## ordered Ta₀.₈Nb₀.₂Mo (P4/mmm, #123)
r2SCAN results
mean atomic volume: 16.6 Å3/atom

## TiNbWAl(110) (F4̄3m, #216), 6.7 Å slab
r2SCAN results
E_surf: 2.35 J m⁻²

## Ag₄Al₃(112̄0) (R3̄m, #166), 7.2 Å slab
r2SCAN+rVV10 results
DOS within ~0.2 eV of EF: 0.311 states/eV per atom

## Mg₃Y₂Cu (R3̄m, #166), neutral magnesium-on-copper antisite (Mg_{Cu}), periodic cell with 24 atoms
PBEsol results
DOS within ~0.4 eV of EF: 0.989 states/eV per atom

## RbGaP(010) (C2/m, #12), 7.9 Å slab
r2SCAN+SOC results
E_surf: 0.40 J m⁻²

## Mg₂Y₃Ag (P4/mmm, #123)
PET-MAD-S 1.6 (machine-learned potential) results
ΔHf: -0.19 eV atom⁻¹

## CuZn₂P₂O₈(001) (P1̄, #2), 12.3 Å slab
HSE06 results
VBM depth below vacuum: 8.68 eV

## Ba3O (Cmme), (110) surface, 12.0 Å film
PBEsol results
DOS within ~0.2 eV of EF: 1.219 states/eV per atom

## Ti2AlC MAX phase (P63/mmc)
MS0 results
DOS within ~0.4 eV of EF: 0.363 states/eV per atom

## Ni₂Sn(101̄0) (P6₃/mmc, #194), 11.0 Å slab
r2SCAN results
calculated electronic band gap: 0.00 eV

## SrZnCl₄ (C2/c, #15)
HSE06 results
calculated width of the largest electronic gap close to EF: 6.119 eV
calculated HOMO-LUMO gap: 6.119 eV

## Ti₂PtAl₃(101̄0) (P6₃/mmc, #194), 13.4 Å slab
MACE-MPA-0 (machine-learned potential) results
E_surf: 1.59 J m⁻²

## NbTe₂, 2D sheet
r2SCAN results
DOS within ~0.4 eV of EF: 0.762 states/eV per atom

## MgRuNiGa (F4̄3m, #216), neutral nickel-on-magnesium antisite (Ni_{Mg}), periodic cell with 32 atoms
mBEEF results
DOS within ~0.4 eV of EF: 0.442 states/eV per atom

## ScGe₂TaO₈ (I4̄m2, #119), nitrogen-on-oxygen substitution (N_{O}) (site 1 of 2), 1 out of 32
WC results
net spin magnetisation per cell: 1 μB
largest atomic spin magnetic moment: 0.796 μB

## WPt5 (R32), (10-10) surface, 5.5 Å film
PET-MAD-S 1.6 (machine-learned potential) results
E_surf: 2.29 J m⁻²